compound & symmetry & case & method & remark & result \\
\hline
aqueous conversion of [In(C4H4O6)(OH)(H2O)4] (octahedral, singlet, ligand bound by 1 carboxyl O, protonated at alcohol O ×2) to [In(C4H4O6)(OH)(H2O)3] (octahedral, singlet, ligand bound by 1 alcohol OH and 1 carboxyl O, protonated at alcohol O and coordinated alcohol O) & - & balanced by liquid water; ligand, in any protonation state: L-tartrate & LC-ωPBE-D3(BJ)/SMD//B3LYP-D4 with no outer waters & not checked against measurements & ΔG⦵ at 25 °C 0.4 kJ mol⁻¹ \\
GaN & - & N self-interstitial paired with a Sc-for-Ga substitution, charge +2, spin 1/2, about Cs symmetry, nucleus: N with 1 N at 1.18 Å, 1 Ga at 2.04 Å and 1 Sc at 2.37 Å, part of the defect and with the most spin, mean of 2 alike & HSE06 & - & net p-electron spin within the atom's projector augmented-wave sphere 0.246 electrons \\
reaction Rh(MeCp)(chd)* → Rh(cyclo[CH2CHCHCHCHCH])(MeCp)* + H* on Rh(211) precovered with 7.9 O per nm² & - & 1.78 nm² cell, chd: 1,3-cyclohexadiene & rev-vdW-DF2 & this method missed its lab check on clean surfaces' barriers; the layer rearranges into a higher form than its reference, and a lower one may exist; an adsorbate's ring lies on the surface, and has nearly left its metal; the surface itself rearranges & transition-state energy relative to the adsorbed reactant 1.00 eV \\
amorphous multicomponent oxide with In, Ga and Zn cations in a mole ratio of 1:4:1 & - & O atom (bonded to 1 In and 2 Ga; 3.41 Å from the defect) at interstitial H (charge -1; as H on metal; nearest metals Zn at 1.8 Å, In at 1.9 Å, Ga at 2.9 Å, Zn at 2.9 Å and In at 3.1 Å) & HSE06 on r2SCAN geometries & such values missed their lab check; a learned potential made the glass; usually not the lowest form at this charge & ¹⁷O C_Q 6.05 MHz \\
amorphous InZnO_x (In/Zn = 2/1) & - & O atom (of a hydroxyl; neighbours In at 2.25 Å (which has 5 O), In at 2.29 Å (6 O), In at 2.32 Å (6 O); H at 0.971 Å; 0.97 Å from the defect) at interstitial H (charge +1; as a hydroxyl; nearest metals Zn at 2.4 Å, In at 2.6 Å, Zn at 2.8 Å, In at 2.9 Å and In at 2.9 Å) & r2SCAN & not checked against measurements; a learned potential made the glass; without the cell's charged background, about 0.2 eV higher per unit of positive charge; with the core hole its sign may differ & initial-state O 1s binding energy relative to the average for oxygen in the defect-free film 0.77 eV; defect-induced initial-state shift in the O 1s binding energy of the same atom 1.60 eV \\
ZnGaInO$_4$ & P2/m & Sn-for-Ga substitution paired with a N-for-O substitution, ordered-cation model, O site with local environment Ga×2, Zn×2, mean 2.03 Å, N↑ − N↓ equivalent to 1 μB at q = +3 and 0 μB at q = +2 & r2SCAN & one charge is never the lowest (negative U); the pair isn't bound at some charges; one charge would lose its carrier to a band; from an extrapolated curve; such barriers missed their lab check, and real ones can be far lower & Marcus-theory energy barrier to electron capture, initial charge +3 0.30 eV; hole capture barrier from Marcus theory (initial charge state +2) 0.47 eV \\
the third intermediate in the aqueous cleavage of the Si-N bond of Si(NH2)F2-N(SiH3)2 (a cluster model of silicon nitride) by two HF & - & 3 further explicit waters, etchant at 1 mol/L, its parts already together, associative path; at this point: adduct & B3LYP-D4/C-PCM & - & d(Si–N) for the bond to the leaving group 1.945 angstrom \\
Ga$_2$O$_3$ with an amorphous structure & - & Ga atom (bonded to 4 O at 1.83 to 1.85 Å), quenched structure 6, no defects & r2SCAN & such values missed their lab check; a learned potential made the glass; the sign means little, as η is near 1 & ⁷¹Ga NMR quadrupolar coupling parameter C_Q -13.8 MHz; EFG tensor asymmetry 0.91 \\
bare Ta(110) slab & - & C atom (in C4F2; bonded to F and C, and to 3 Ta of the surface) of reacted hexafluorobutadiene (split into 4 × F (on Ta) and C4F2 (on Ta)), θ = 0.81 nm⁻² & RPBE ΔSCF on r2SCAN+rVV10 geometries & its lab check passed, but had no case like this; other products may be lower & binding energy of the C 1s photoemission line (zero at the Fermi level, calibrated using one measured line) 285.17 eV \\
single Co adatom on the Cu_0.75W_0.25 top layer of Cu(111) & - & - & PBEsol & functionals disagree on its spin; the added element's arrangement is assumed & nearest-neighbor W distance at the saddle point of the minimum-barrier hop 2.23 angstrom; adatom height at the transition state of the easiest hop, relative to the clean surface's outermost atom 1.38 angstrom; q$_{Bader}$ at the saddle point of the easiest hop -0.01 e; size of the adatom's Hirshfeld spin moment at the activated state of the easiest hop 0.98 Bohr magnetons \\
amorphous InGaO_x (In/Ga = 3/1) & - & O atom (bonded to 2 In and 1 Ga; 3.89 Å from the defect) at interstitial H (charge +1; as a hydroxyl; nearest metals Ga at 2.2 Å, In at 2.6 Å, In at 2.6 Å, In at 2.7 Å and In at 2.7 Å) & r2SCAN & not checked against measurements; a learned potential made the glass; without the cell's charged background, about 0.2 eV higher per unit of positive charge; with the core hole its sign may differ & initial-state O 1s binding energy relative to the average for oxygen in the defect-free film 0.05 eV; defect-induced initial-state shift in the O 1s binding energy of the same atom 0.01 eV \\
surface step Si$_3$H$_8$* → SiH$_3$SiH$_2$* + SiH$_3$* on Si-terminated C54-TiSi$_2$(111) with a preadsorbed N(CH$_3$)$_2$ coverage of 3.7 nm⁻² & - & periodic surface cell of 1.36 square nanometres & rev-vdW-DF2 & not checked against measurements; an adsorbed state may be short-lived; it may split as it lands & reaction energy with each species adsorbed separately -0.04 eV \\
adsorbate-free Ir(111) surface & - & ordered monolayer of the sulfonic acid C4H10O3S (R-SO3H → RSO3* + ½ H2, R = butyl), 5.24 molecules/nm², 1 per cell & rev-vdW-DF2 & this kind of calculation missed its lab check; such changes were mostly too negative & WF shift vs. uncoated substrate -3.64 eV \\
Si,Ce-codoped polar orthorhombic ZrO$_2$ (Pca2₁) with 6.25% Si and 6.25% Ce on the cation sites & - & fully relaxed, single Zr$_{28}$Si$_2$Ce$_2$O$_{64}$ SQS & HSE06 on r2SCAN+rVV10 geometries & not checked against measurements & computed electronic band gap (counting any defect levels) 3.91 eV \\
Ba,W-codoped polar orthorhombic ZrO$_2$ (Pca2₁) with 3.12% Ba and 3.12% W on the cation sites & - & all stresses relaxed to zero, one SQS model Zr$_{30}$BaWO$_{64}$, homogeneous (not domain-wall) switching with polar and spacer layers swapped & r2SCAN & not checked against measurements & polarisation switching barrier 24.8 meV per formula unit; energy of the polarization-reversed state with respect to the starting state, for a fixed dopant arrangement -0.9 meV per formula unit; ½ΔP on switching, c-axis component 46.4 μC cm⁻² \\
β-Si$_3$N$_4$(0001) surface terminated with 6.0 NH$_2$ and 6.0 NH per nm² & - & band of the umbrella of CH3 bonded to C (mixed with the wag of CH2 bonded to C and N; one mode per cell) at the reacting site after the step N-Hf(NH2)(NEtMe)2* + NH3 → N-Hf(NH2)2(NEtMe)* + HNEtMe (earlier: Hf(NEtMe)4 binds at N-H and loses NEtMe as HNEtMe, then NH3 replaces the grafted group's NEtMe with NH2, releasing HNEtMe), slab model with a cell area of 1.5 nm² & PBEsol & such values missed their lab check in r2SCAN+rVV10; the product may have lower forms & harmonic vibrational frequency 1308 1/cm \\
aqueous Si(OH)F$_2$-OSiH$_3$ + HF reaction (Si–O cleavage, SiO$_2$ cluster model) & - & 1 extra explicit H2O, 1 M etchant, associative mechanism & LC-ωPBE-D3(BJ)/SMD//B3LYP-D4 & this method missed its lab check & Gibbs free energy of the reactant complex relative to the separated reactants at 25 °C 23.1 kJ mol⁻¹; ΔG at 25 °C from the separated reactants to the first transition state (Si–F bond formation with hydrogen transfer) 43.6 kJ mol⁻¹; Gibbs free energy of the first intermediate (adduct) relative to the separated reactants at 25 °C 42.0 kJ mol⁻¹; relative Gibbs energy of TS2 (hydrogen transfer, 25 °C, separated reactants as zero) 47.3 kJ mol⁻¹; relative Gibbs energy of the adduct INT2 (25 °C, separated reactants as zero) 15.1 kJ mol⁻¹; free energy at 25 °C of the third activated complex (2 hydrogen transfers) with the separated reactants taken as zero 53.1 kJ mol⁻¹ \\
monoclinic HfO2 & P21/c & Ba on Hf's site next to interstitial Cu, charge +1, spin 1, about C1 symmetry, nucleus: Ba with 8 O at 2.38 to 3.25 Å, part of the defect, 3.16 Å from the atom with the most spin & PBEsol on HSE06 geometries & - & ¹³⁷Ba quadrupole coupling constant C$_Q$ -122 MHz; spin-up minus spin-down electron count in the atom's Voronoi cell 0.028 electrons \\
gas-phase allyl/hydride exchange between CpMo(CO)2(C3H5) and SiH$_2$Cl$_2$, forming CpMo(CO)2H and SiHCl$_2$CH$_2$CHCH$_2$ & - & - & r2SCAN-D4//ωB97X-D3(BJ) & not checked against measurements; part of the path wasn't followed, so the barrier may be higher & enthalpy of activation at 298 K (singlet pathway, from separated reactants) 141.1 kJ mol⁻¹ \\
amorphous InZnO_x (In/Zn = 1/2) & - & O atom (bonded to 4 Zn; 3.10 Å from the defect) at an O vacancy (charge 0; the missing O was bonded to 4 Zn; nearest metals Zn at 1.4 Å, Zn at 1.6 Å, Zn at 1.7 Å, Zn at 2.3 Å and Zn at 3.1 Å) & LAK on r2SCAN geometries & such values missed their lab check; a learned potential made the glass & ¹⁷O C_Q -1.46 MHz \\
antipolar Pbca-HfO$_2$ with 6.25% of the host cations replaced by lutetium and 1.56% of the oxygen sites left vacant to compensate & - & in-plane cell vectors of the polar phase's (001) plane scaled by -2% biaxial strain, own orientation of lowest energy, one special quasi-random Hf$_{30}$Lu$_2$O$_{63}$ cell & HSE06 on r2SCAN+rVV10 geometries & not checked against measurements & relative energy with respect to the ferroelectric Pca2_1 film -51.8 meV per formula unit \\
HF/H3O⁺-mediated cleavage of the Nb–N bond in aqueous solution (oxidised niobium nitride surface modelled as a NbO(OH)2-NHNbO(OH)2 cluster) & - & pathway with the new ligand coordinating to the metal first, 3 additional explicit waters, preformed etchant complex at 1 mol/L & r2SCAN-D4/SMD//B3LYP-D4 & this method missed its lab check; includes the metal's uptake of water; the metal may hold too few waters; forms with a further bridge, which can be much lower, were left out & Gibbs free energy of the reactant complex relative to the separated reactants at 25 °C -75.6 kJ mol⁻¹; ΔG at 25 °C from the separated reactants to the first transition state (Nb–F bond formation with hydrogen transfer) -66.7 kJ mol⁻¹; G(TS2) − G(separated reactants) for the Nb–N bond-breaking step at 25 °C -89.6 kJ mol⁻¹ \\
reaction SiCl* → Cl* + Si* on Ru/Si-terminated CsCl-type RuSi(110) precovered with 14.4 Si per nm² & - & periodic surface cell of 0.97 square nanometres & optB88-vdW//rev-vdW-DF2 & the same calculation in rev-vdW-DF2 missed its lab check on clean surfaces' barriers; the barrier may be too high, as the path starts above the reactants' lowest state; the saddle has no imaginary mode on a rigid slab; the surface itself rearranges & difference in gas-referenced transition-state energy between the covered and clean surfaces (covered − clean) 0.58 eV \\
amorphous In-Ga oxide (In:Ga = 1:1) & - & H atom (of a hydroxyl; nearest O at 0.979 and 2.12 Å; its O has Ga at 2.15 Å (which has 5 O), In at 2.16 Å (5 O), In at 2.35 Å (6 O)) at interstitial H (charge +1; as a hydroxyl; nearest metals Ga at 2.5 Å, In at 2.6 Å, In at 2.9 Å, Ga at 3.1 Å and Ga at 3.2 Å) & r2SCAN & such values missed their lab check, which had only other elements; a learned potential made the glass & C_Q(²H) 0.257 MHz; EFG tensor asymmetry 0.07 \\
gaseous GaF2Br & - & name: bromodifluorogallium & binary-encounter-Bethe (BEB) theory on Hartree-Fock orbitals with an ωB97M-V threshold & this method missed its lab check & peak electron-impact total ionization cross section (TICS) 7.64 Å² \\
Al$_3$Ru$_2$ & I4/mmm & Cr-for-Ru substitution & optB86b-vdW on r2SCAN geometries & not checked against measurements & dissolution energy of Cr with elemental bulk Cr and Ru as reference states 1.54 eV \\
initially bare InP(110), after adsorbing 8.2 Br per nm² & - & 1.47 nm² cell & r2SCAN+rVV10 & a rebuilt layer, which a real surface needn't reach; this method missed its lab check on level shifts & HOMO level of the slab's upper half relative to vacuum -6.78 eV; E$_{CBM}$ − E$_{vac}$ for the slab's top half -5.48 eV \\
amorphous GaZnO_x (Ga/Zn = 1/2) & - & O atom (neighbours Ga at 1.85 Å (which has 4 O), Ga at 1.88 Å (4 O), Zn at 1.97 Å (4 O); 2.4 Å from the defect) at interstitial H (charge -1; as H on metal; nearest metals Zn at 1.6 Å, Zn at 2.0 Å, Zn at 2.4 Å, Ga at 2.5 Å and Ga at 2.9 Å) & HSE06 on r2SCAN geometries & such values missed their lab check; a learned potential made the glass; usually not the lowest form at this charge; includes a lasting rearrangement of the glass & ¹⁷O C_Q 4.48 MHz; EFG tensor asymmetry 0.49 \\
Zr & P6$_3$/mmc & Pd diffusion via vacancies, substituting for Zr, as a complex with a vacant Zr site & r2SCAN & not checked against measurements & activation energy for migration within the (001) plane 0.86 eV; upper-bound activation energy for migration in three dimensions 0.88 eV; peak energy of the highest impurity–vacancy exchange step, measured from the most strongly bound impurity–vacancy pair 0.86 eV; binding energy of the solute–vacancy pair (positive values mean binding) 0.14 eV \\
gas-phase reaction LaCp2(SiMe3) → LaCp2 + SiMe3 & - & - & a collision-limit estimate on ωB97M(2)//PBE0-D3(BJ) & not checked against measurements & upper bound on log10(k∞/s⁻¹) at 200 °C -5.3; upper bound on log10(k∞/s⁻¹) at 300 °C -0.9; upper bound on log10(k∞/s⁻¹) at 400 °C 2.2 \\
ordered Hf$_{0.5}$Zr$_{0.5}$O$_2$ & Pc & Sc-for-Hf substitution paired with a N-for-O substitution, ordered phase of the alloy, minimum-energy defect configuration at each q & DD-r2SCAN & not checked against measurements & Ω$_{rel}$ at q = 0 4.3 Å3; dE_f/dε for biaxial strain in the (001) plane, tension positive, q = 0 -21 meV/%; dE_f/dε (uniaxial stress ∥ [100], tensile ε > 0, q = 0) 61 meV/% \\
an O dangling bond (backed by two Al) near the interface of amorphous Al2O3 on monolayer MoS2 & - & 1.6 Å into the amorphous Al2O3 from interface 1, total charge 0, reaction: O-H + H′2 → O-H′ + HH′ & HSE06+D3(BJ) + transition-state theory with a kT/h prefactor & one path at one site in one model; an end point may not be fully relaxed; the path dips below its start; not checked against measurements & log10 of the ZPE-corrected forward rate constant in s⁻¹ at 125 °C -5.3; log10 of the ZPE-corrected forward rate constant in s⁻¹ at 400 °C 2.4 \\